Q: What does r²SCAN give for the (110) surface of La2IrPd in Fm-3m (10.1 Å film) (remark: doubtful)?
A: The density of states within about 0.2 eV of the Fermi level is 0.569 states/eV per atom.

Task: estimate the PET-OMAD-S (machine-learned potential) result for BaSrAgB2S6 in Cm (remark: doubtful: the cell and its end members may not have kept one structure).
Answer: energy of mixing from Ba2AgB2S6 and Sr2AgB2S6 in the C2/m structure 2.065 meV/atom

Task: estimate the r2SCAN+rVV10 result for the (100) face of Mo-Cr compound MoCr4 in I4/m (16.1 Å film).
Answer: density of states within about 0.2 eV of the Fermi level 0.785 states/eV per atom

Task: estimate the HSE06 result for Rb3Te2Se in P3.
Answer: formation energy -1.0 eV/atom

Q: What does r²SCAN give for a Mo substitutional on Cu (Mo(Cu)) in L1₁-ordered PtCu (1 in 16)?
A: The substitution energy is 0.8 eV.

Task: estimate the MACE-MPA-0 (machine-learned potential) result for titanium indium sulfide (Ti3InS6) in R-3.
Answer: bulk modulus 21 GPa

Task: estimate the r²SCAN result for the (10-10) face of potassium lithium antimonide (K5LiSb2) in R-3m (8.6 Å film).
Answer: surface energy 0.4 J/m2

Task: estimate the PBEsol result for Na3Ba3PBi2 in P-62m.
Answer: lowest optical phonon at the zone centre (negative if imaginary) 64.19 cm⁻¹

Q: What does PBEsol give for FrNa2LiCu2P2 in C2/m?
A: The hole mass (harmonic mean over directions) is 0.450 m_e.

Q: What does LDA give for Ge5S2Se2Te in R3m (remark: doubtful: it includes the strain energy of another functional's geometry)?
A: The formation energy is -0.2 eV/atom.

Q: What does r2SCAN+SOC give for the (001) face of Au-Ag compound Au2Ag in I4/mmm (12.3 Å film) (remark: doubtful: the k-mesh, or the interpolation on it, may be too coarse)?
A: The density of states within about 0.2 eV of the Fermi level is 0.284 states/eV per atom.

Q: What does MEAM (force field) give for the (110) face of Pt-Cu compound Pt4Cu in I4/m (8.6 Å film)?
A: The surface energy is 2.4 J/m2.

Task: estimate the HSE06 result for NbNi2Te2Se in P-1.
Answer: density of states within about 0.4 eV of the Fermi level 0.293 states/eV per atom

Task: estimate the PBEsol result for the (110) face of Y-Cu-In compound Y4CuIn in P21/m (8.3 Å film).
Answer: density of states within about 0.2 eV of the Fermi level 1.064 states/eV per atom

Q: What does PBEsol give for the La-Rh-Pd compound La2Rh2Pd in Immm?
A: The density of states within about 0.2 eV of the Fermi level is 0.457 states/eV per atom, the shear modulus (Hill average) is 19.66 GPa, the Young's modulus (Hill average) is 55.63 GPa, the Poisson's ratio (Hill average) is 0.415, the longitudinal speed of sound in a polycrystal is 3.790 km/s and the transverse speed of sound in a polycrystal is 1.447 km/s.

Q: What does HISS give for HfZrVSe6 in R3?
A: The net magnetic moment is 0.2 μB/atom.

Q: What does r²SCAN give for the Ba-Pd-Cu-Ga compound BaPdCuGa2 in Cmme?
A: The lattice constant a is 6.185 Å, the lattice constant b is 6.234 Å and the lattice constant c is 10.97 Å.

Q: What does MS0 give for Mg3Y3PtPd2 in P31m?
A: The density of states within about 0.4 eV of the Fermi level is 0.695 states/eV per atom.

Task: estimate the r2SCAN+D3(BJ)-ATM result for an atomically thin sheet of OsO2Cl2 in I4/mmm (2 layers) (remark: doubtful).
Answer: cleavage energy 0.3 J/m2

Q: What does LDA give for the USiS (100) surface in P4/nmm (3.7 Å film) (remark: doubtful: it includes the strain energy of another functional's geometry)?
A: The surface energy is 1.6 J/m2.

Q: What does PBEsol give for Ga2Al2PSb3 in Pmm2?
A: The volume is 27 Å³/atom.

Q: What does WC give for Sr substituting for Ba (site 2 of 3) in Ba5La3S8 in R-3m (1 in 10) (remark: doubtful: it includes the strain energy of another functional's geometry)?
A: The substitution energy is -0.2 eV.

Q: What does r²SCAN give for the (110) surface of Fe5AlSi4 in P4/mmm (7.8 Å film)?
A: The density of states within about 0.2 eV of the Fermi level is 0.743 states/eV per atom.

Task: estimate the MACE-MPA-0 (machine-learned potential) result for Sr2CaAu2 in P4/mbm.
Answer: lowest optical phonon at the zone centre (negative if imaginary) 33.23 cm⁻¹